DFT results

With MACE-MPA-0+D3(BJ) (machine-learned potential), we obtain for KLaRu₂O₆ in Amm2 ((001) in-plane biaxial strain of +3%) a lowest zone-centre optic mode frequency (negative when imaginary) of 88.22 cm-1.